Formula & Space group & Case & Method & Energy of formation [eV] \\
\hline
As3 Ga2 In2 P1 & Fmm2 & neutral Ga_In, -1% equibiaxial strain parallel to (010) ({100} of the underlying tetragonal lattice), 32-atom simulation cell, pure elements as reservoirs & PBEsol & -0.34 \\